Within RPBE on r2SCAN geometries, vacancy-mediated migration of hafnium in cubic TiN (Fm3̄m) (on Ti's site, paired with a vacancy of Ti, rich limits set by the pure elements or spontaneous vacancies, ignoring other compounds) (remark: the same calculation in r2SCAN missed its lab check; diffusion in real samples may be far faster) is found to have an activation energy for diffusion including vacancy formation in the titanium-rich limit of 6.00 eV and an activation energy for diffusion including vacancy formation in the nitrogen-rich limit of 4.24 eV.

Within RPBE on r2SCAN geometries, migration of the molybdenum vacancy in cubic Mo₃Si (Pm3̄n) (self-diffusion, rich limits set by the pure elements or spontaneous vacancies, ignoring other compounds) (remark: the same calculation in r2SCAN missed its lab check; an upper bound; diffusion in real samples may be far faster) is found to have an activation energy for diffusion including vacancy formation in the molybdenum-rich limit of 5.00 eV and an activation energy for diffusion including vacancy formation in the silicon-rich limit of 4.60 eV.

Within r2SCAN meta-GGA, vacancy-mediated migration of niobium in cubic RhAl (Pm3̄m) (on Rh's site, paired with a vacancy of Rh, rich limits set by the pure elements or spontaneous vacancies, ignoring other compounds) (remark: this method missed its lab check; an upper bound; diffusion in real samples may be far faster) is found to have an activation energy for diffusion including vacancy formation in the rhodium-rich limit of 5.32 eV and an activation energy for diffusion including vacancy formation in the aluminum-rich limit of 3.54 eV.

Within RPBE on r2SCAN geometries, vacancy-mediated migration of osmium in cubic TaC (Fm3̄m) (on C's site, paired with a vacancy of C, rich limits set by the pure elements or spontaneous vacancies, ignoring other compounds) (remark: the same calculation in r2SCAN missed its lab check; diffusion in real samples may be far faster) is found to have an activation energy for diffusion including vacancy formation in the tantalum-rich limit of 2.30 eV and an activation energy for diffusion including vacancy formation in the carbon-rich limit of 2.71 eV.

Within PBEsol on r2SCAN geometries, vacancy-mediated migration of rhodium in hexagonal MoP (P6̄m2) (on Mo's site, paired with a vacancy of Mo, rich limits set by the pure elements or spontaneous vacancies, ignoring other compounds) (remark: the same calculation in r2SCAN missed its lab check; diffusion in real samples may be far faster) is found to have an activation energy for diffusion including vacancy formation in the molybdenum-rich limit of 6.14 eV and an activation energy for diffusion including vacancy formation in the phosphorus-rich limit of 4.62 eV.

Vacancy-mediated migration of cadmium in cubic Rh (Fm3̄m) (on Rh's site, paired with a vacancy of Rh) was studied in r2SCAN meta-GGA (remark: this method missed its lab check on differences between solutes), where its activation energy for diffusion including vacancy formation, thermal equilibrium vacancies equals 3.45 eV and its Q at fixed vacancy concentration equals 1.60 eV.

Within optB86b-vdW on r2SCAN geometries, vacancy-mediated migration of silicon in cubic HfC (Fm3̄m) (on Hf's site, paired with a vacancy of Hf, rich limits set by the pure elements or spontaneous vacancies, ignoring other compounds) (remark: the same calculation in r2SCAN missed its lab check; a lower path may be missing; diffusion in real samples may be far faster) is found to have an activation energy for diffusion including vacancy formation in the hafnium-rich limit of 10.55 eV and an activation energy for diffusion including vacancy formation in the carbon-rich limit of 9.13 eV.

Vacancy-mediated migration of lanthanum in cubic OsAl (Pm3̄m) (starting from La on Os's site and a vacancy of Os, whose lowest pair has La moved to Al's site, rich limits set by the pure elements or spontaneous vacancies, ignoring other compounds) was studied in RPBE on r2SCAN geometries (remark: the same calculation in r2SCAN missed its lab check; an upper bound; diffusion in real samples may be far faster), where its activation energy for diffusion including vacancy formation in the osmium-rich limit equals 3.64 eV and its activation energy for diffusion including vacancy formation in the aluminum-rich limit equals 2.91 eV.

Within PBEsol on r2SCAN geometries, vacancy-mediated migration of rhodium in trigonal W₂C (P3̄1m) (on W's site, paired with a vacancy of W, rich limits set by the pure elements or spontaneous vacancies, ignoring other compounds) (remark: the same calculation in r2SCAN missed its lab check; diffusion in real samples may be far faster) is found to have an activation energy for diffusion including vacancy formation in the tungsten-rich limit of 4.51 eV and an activation energy for diffusion including vacancy formation in the carbon-rich limit of 4.41 eV.

Within r2SCAN meta-GGA, Zn migration by the vacancy mechanism in PtAl2 (Fm-3m) (on Al's site, paired with a vacancy of Al, rich limits set by the pure elements or spontaneous vacancies, ignoring other compounds) (remark: this method missed its lab check; diffusion in real samples may be far faster) is found to have an activation energy for diffusion including vacancy formation in the platinum-rich limit of 2.01 eV and an activation energy for diffusion including vacancy formation in the aluminum-rich limit of 3.46 eV.

Within optB86b-vdW on r2SCAN geometries, vacancy-mediated migration of hafnium in hexagonal V₂AlC (P6₃/mmc) (on Al's site, paired with a vacancy of Al) (remark: the same calculation in r2SCAN missed its lab check; diffusion in real samples may be far faster) is found to have a Q with thermal equilibrium vacancies (relative to bulk Al) of 3.71 eV.

Vacancy-mediated migration of molybdenum in tetragonal Ru₂Al₃ (I4/mmm) (on Ru's site, paired with a vacancy of Ru, rich limits set by the pure elements or spontaneous vacancies, ignoring other compounds) was studied in PBEsol on r2SCAN geometries (remark: the same calculation in r2SCAN missed its lab check; an upper bound; diffusion in real samples may be far faster), where its activation energy for diffusion including vacancy formation in the ruthenium-rich limit equals 5.39 eV and its activation energy for diffusion including vacancy formation in the aluminum-rich limit equals 3.71 eV.

Within RPBE on r2SCAN geometries, vacancy-mediated migration of platinum in orthorhombic ZrSi₂ (Cmcm) (on Zr's site, paired with a vacancy of Zr, axes c < a < b, rich limits set by the pure elements or spontaneous vacancies, ignoring other compounds) (remark: the same calculation in r2SCAN missed its lab check; diffusion in real samples may be far faster) is found to have an activation energy for diffusion including vacancy formation in the zirconium-rich limit of 6.26 eV and an activation energy for diffusion including vacancy formation in the silicon-rich limit of 4.59 eV.

Within r2SCAN meta-GGA, vacancy-mediated migration of copper in hexagonal NbSi₂ (P6₂22) (on Si's site, paired with a vacancy of Si, rich limits set by the pure elements or spontaneous vacancies, ignoring other compounds) (remark: this method missed its lab check; diffusion in real samples may be far faster) is found to have an activation energy for diffusion including vacancy formation in the niobium-rich limit of 2.48 eV and an activation energy for diffusion including vacancy formation in the silicon-rich limit of 3.28 eV.

Within r2SCAN meta-GGA, vacancy-mediated migration of molybdenum in hexagonal HfB₂ (P6/mmm) (on Hf's site, paired with a vacancy of Hf, rich limits set by the pure elements or spontaneous vacancies, ignoring other compounds) (remark: this method missed its lab check; may not be converged with the cell's size; a lower path may be missing; diffusion in real samples may be far faster) is found to have an activation energy for diffusion including vacancy formation in the hafnium-rich limit of 10.66 eV and an activation energy for diffusion including vacancy formation in the boron-rich limit of 7.45 eV.

Zr migration by the vacancy mechanism in NbAl3 (I4/mmm) (on Al's site, paired with a vacancy of Al, rich limits set by the pure elements or spontaneous vacancies, ignoring other compounds) was studied in RPBE on r2SCAN geometries (remark: the same calculation in r2SCAN missed its lab check; diffusion in real samples may be far faster), where its activation energy for diffusion including vacancy formation in the niobium-rich limit equals 2.63 eV and its activation energy for diffusion including vacancy formation in the aluminum-rich limit equals 3.19 eV.

Mn migration by the vacancy mechanism in Ta2AlC (P63/mmc) (on Al's site, paired with a vacancy of Al) was studied in RPBE on r2SCAN geometries (remark: the same calculation in r2SCAN missed its lab check; diffusion in real samples may be far faster), where its Q with thermal equilibrium vacancies (relative to bulk Al) equals 3.63 eV.

Within r2SCAN meta-GGA, Ir migration by the vacancy mechanism in WSi2 (I4/mmm) (on W's site, paired with a vacancy of W, rich limits set by the pure elements or spontaneous vacancies, ignoring other compounds) (remark: this method missed its lab check; may not be converged with the cell's size; an upper bound; diffusion in real samples may be far faster) is found to have an activation energy for diffusion including vacancy formation in the tungsten-rich limit of 9.73 eV and an activation energy for diffusion including vacancy formation in the silicon-rich limit of 8.80 eV.

Vacancy-mediated migration of copper in cubic AuAl₂ (Fm3̄m) (on Al's site, paired with a vacancy of Al, rich limits set by the pure elements or spontaneous vacancies, ignoring other compounds) was studied in RPBE on r2SCAN geometries (remark: the same calculation in r2SCAN missed its lab check; an upper bound; diffusion in real samples may be far faster), where its activation energy for diffusion including vacancy formation in the gold-rich limit equals 1.69 eV and its activation energy for diffusion including vacancy formation in the aluminum-rich limit equals 2.32 eV.

Within PBEsol on r2SCAN geometries, vacancy-mediated migration of magnesium in trigonal Ni₂Al₃ (P3̄m1) (on Al's site, paired with a vacancy of Al, rich limits set by the pure elements or spontaneous vacancies, ignoring other compounds) (remark: the same calculation in r2SCAN missed its lab check; an upper bound; diffusion in real samples may be far faster) is found to have an activation energy for diffusion including vacancy formation in the nickel-rich limit of 2.69 eV and an activation energy for diffusion including vacancy formation in the aluminum-rich limit of 3.72 eV.

Ir migration by the vacancy mechanism in RhSi (Pnma) (on Rh's site, paired with a vacancy of Rh, axes b < a < c, rich limits set by the pure elements or spontaneous vacancies, ignoring other compounds) was studied in optB86b-vdW on r2SCAN geometries (remark: the same calculation in r2SCAN missed its lab check; diffusion in real samples may be far faster), where its activation energy for diffusion including vacancy formation in the rhodium-rich limit equals 5.45 eV and its activation energy for diffusion including vacancy formation in the silicon-rich limit equals 3.88 eV.

Within RPBE on r2SCAN geometries, vacancy-mediated migration of chromium in cubic RuAl (Pm3̄m) (on Ru's site, paired with a vacancy of Ru, rich limits set by the pure elements or spontaneous vacancies, ignoring other compounds) (remark: the same calculation in r2SCAN missed its lab check; an upper bound; diffusion in real samples may be far faster) is found to have an activation energy for diffusion including vacancy formation in the ruthenium-rich limit of 3.62 eV and an activation energy for diffusion including vacancy formation in the aluminum-rich limit of 2.35 eV.

Within PBEsol on r2SCAN geometries, vacancy-mediated migration of tin in hexagonal Os (P6₃/mmc) (on Os's site, paired with a vacancy of Os) (remark: the same calculation in r2SCAN missed its lab check on differences between solutes) is found to have an activation energy for diffusion including vacancy formation, thermal equilibrium vacancies of 6.06 eV and a Q at fixed vacancy concentration of 2.58 eV.

Vacancy-mediated migration of vanadium in cubic ScAl (Pm3̄m) (on Sc's site, paired with a vacancy of Sc, rich limits set by the pure elements or spontaneous vacancies, ignoring other compounds) was studied in optB86b-vdW on r2SCAN geometries (remark: the same calculation in r2SCAN missed its lab check; the whole cell distorts, so it may depend on the cell's size; an upper bound; diffusion in real samples may be far faster), where its activation energy for diffusion including vacancy formation in the scandium-rich limit equals 2.47 eV and its activation energy for diffusion including vacancy formation in the aluminum-rich limit equals 1.52 eV.